Computed values

Formula; Symmetry; Case; Theory; Remark; Result
w-aluminium nitride; -; Be on the Al site, total magnetization (μB): 1 for q = 0, 0 for q = -1; DD-r²SCAN; -; "generalised configuration coordinate offset ΔQ between the 0 and -1 charge states 2.14 amu^½ Å; maximum ionic displacement between the 0 and -1 charge states 0.47 Å"
ordered Hf0.5Zr0.5O2; Pc, #7; H–vacancy complex (H_i–Vac_O), O site, 2 Hf + 1 Zr neighbours at a mean 2.11 Å, net moment 1 μB at charge +2 and 0 μB at charge +1, metastable form at charge +2; HSE06 hybrid DFT; "one charge is never the lowest (negative U); the pair isn't bound at some charges"; "generalised configuration coordinate offset ΔQ between the +2 and +1 charge states 3.15 amu^½ Å; maximum ionic displacement between the +2 and +1 charge states 0.16 Å"
cassiterite (tin(IV) oxide); -; Ag on the Sn site, total magnetization (μB): 1 for q = 0, 2 for q = -1; r2SCAN meta-GGA; -; "generalised configuration coordinate offset ΔQ between the 0 and -1 charge states 1.39 amu^½ Å; maximum ionic displacement between the 0 and -1 charge states 0.10 Å"
4H-SiC; P63mc; Mg on Si's site next to a vacancy of Si, on the quasi-cubic site of Si and the quasi-cubic site of Si, net spin 0 μB at charge 0 and 1 μB at charge -1, in a metastable form at charge -1; HISS; "the same atoms are lower as another defect; the spin is unsure; may be a broken-symmetry spin state"; "generalised configuration coordinate offset ΔQ between the 0 and -1 charge states 0.91 amu^½ Å; maximum ionic displacement between the 0 and -1 charge states 0.10 Å"